First-principles data

Within r2SCAN disordered spins, mean field, zinc-blende CoO in F-43m (transition: Néel) is found to have a mean-field Néel temperature from disordered spins of 248 K.
Within r2SCAN disordered spins, Ca3Mn2N2F4 in Immm (transition: Néel) is found to have a mean-field Néel temperature from disordered spins of 1573 K.
Ag2MnO2 in R-3m (transition: Néel) was studied in PBE disordered spins, mean field, where its mean-field Néel temperature from disordered spins equals 556 K.
Within r2SCAN+U disordered spins, rhombohedral iron(III) fluoride in R-3c, no. 167 (transition: Néel) is found to have a mean-field Néel temperature from disordered spins of 529 K.
Mn2 Si2 Sr1 in I4/mmm, no. 139 (transition: Néel) was studied in PBE disordered spins, mean field, where its mean-field Néel temperature from disordered spins equals 1105 K.
Within PBE disordered spins, mean field, Co1 Ga1 Mn2 in R-3m, no. 166 (transition: Néel) is found to have a mean-field Néel temperature from disordered spins of 690 K.
Mn2Fe2Cu in P4/nmm (transition: Néel) was studied in r2SCAN disordered spins, where its mean-field Néel temperature from disordered spins equals 1864 K.